Calculated properties

We ran r2SCAN meta-GGA on Ta2WN3 in P-62m, No. 189 and found that its magnetization M is 0.0 μB per atom.
We ran HSE06 hybrid DFT on AgIn8Ga7Al16O48 in P2 (no spin) and found that its volume is 12 A^3/atom.
We ran r2SCAN+rVV10 on UO2(SO4) in C2/m and found that its E_exfol is 11.9 meV/Å².
When CaNiIr in Imma, No. 74 is calculated with DFT (PBEsol), the magnetization M is 0.0 μB per atom.